Simulation summary

crystal, symmetry, theory, result
Mg2CuAuBi2, "Pm, #6", r²SCAN, average Bader volume of Mg 7.2 Å3; average Bader volume of Cu 21.2 Å3; average Bader volume of Au 32.1 Å3; average Bader volume of Bi 35.2 Å3
K4La3US8, "R-3m, #166", r²SCAN+rVV10, mh* (ab plane) 2.2 m_e
Ru2Pt, "P-3m1, #164", r²SCAN, interband part of Im ε(ω) at a photon energy of 0.5 eV 132; interband part of Im ε(ω) at a photon energy of 0.75 eV 101; interband part of Im ε(ω) at a photon energy of 1 eV 82; interband part of Im ε(ω) at a photon energy of 1.25 eV 66; interband part of Im ε(ω) at a photon energy of 1.5 eV 72; interband part of Im ε(ω) at a photon energy of 2 eV 37
C10H4Cl2N2S, P-1, r²SCAN+rVV10, hydrostatic pressure coefficient of the energy gap -153 meV/GPa; calculated band gap volume deformation potential 1.83 eV; calculated aV (lowest direct gap) 1.83 eV; bulk modulus under hydrostatic loading 11.9 GPa